Calculated properties

Task: estimate the r²SCAN ΔSCF result for an In atom (neighbours O at 2.06, 2.08, 2.09, 2.19 and 2.41 Å; nearest metal Ga at 2.88 Å) in amorphous In-Ga-Zn-O (In:Ga:Zn = 1:1:2) (non-defective cell, melt-quench realization 8) (remark: not checked against measurements; a learned potential made the glass).
Answer: core-level In 3d binding-energy shift (relative to its element's mean in the defect-free film) 0.26 eV

Task: estimate the LAK ΔSCF on r²SCAN geometries result for an In atom (with a share of the trapped electrons; neighbours O at 2.11, 2.14, 2.16 and 2.24 Å; nearest metal In at 2.75 Å; 4.32 Å from the defect) at interstitial H (charge -1; as a hydroxyl; nearest metals Ga at 2.5 Å, In at 2.7 Å, Ga at 2.9 Å, In at 2.9 Å and Ga at 3.1 Å) in amorphous In-Ga-Zn oxide (In:Ga:Zn = 2:3:1) (remark: not checked against measurements; a learned potential made the glass; metals trap two of the electrons, and in HSE06 such forms are almost never as stable as charge +1; without the cell's charged background, about 0.2 eV higher per unit of positive charge).
Answer: core-level In 3d binding-energy shift (relative to its element's mean in the defect-free film) -0.34 eV